First-principles data

## rhombohedral In3Te4 (indium telluride) in R-3m, (10-11) surface plane, a half layer of In termination above Te, Te, In and In
r2SCAN+rVV10 results
outward displacement of the outermost In atoms relative to the slab centre: 0.14 Å

## triclinic SiO2 in P-1, (010) surface plane, O termination above Si
r2SCAN meta-GGA results
position of filled surface states above the valence band edge: 3.65 eV
onset of empty surface states below the bulk CB edge: 1.61 eV
tensile surface stress τ averaged over in-plane directions: -0.2 N/m

## 4H-SiC in P63mc, interstitial C
HSE06 hybrid DFT results
remark: shallow levels aren't counted
highest charge state in which the defect is stable: 2 e
lower limit of the stable charge-state range: -2 e

## trirutile Ta2ZnO6, Ti_{Ta}
HSE06 hybrid DFT results
transition level ε(+1/-1) measured from the VBM: 0.83 eV
transition level ε(+1/-1) measured down from the CBM: 3.64 eV
transition level ε(-1/-2) measured from the VBM: 3.70 eV
transition level ε(-1/-2) measured down from the CBM: 0.77 eV